Computed values

crystal & case & functional & remark & Si 2p3/2 XPS binding energy referred to the vacuum level of the surface before adsorption and calibrated to a single measured peak [eV] & silicon 2p3/2 core-electron binding energy shift (ΔCEBE) from the same level in the substrate [eV] \\
\hline
clean Si(100)-p(2×2) surface with asymmetric dimers & surface Si atom (bonded to 3 Si, and to Br of the adsorbate; 0.3 Å below the adsorbate-free surface's top heavy atom; one of 2 alike) beside reacted Br2 (split into 2 × Br (on Si)), surface coverage 0.85 nm⁻² & HSE06 ΔSCF on r2SCAN+rVV10 geometries & its lab check passed, but had no case like this; other products may be lower & 105.02 & 0.72 \\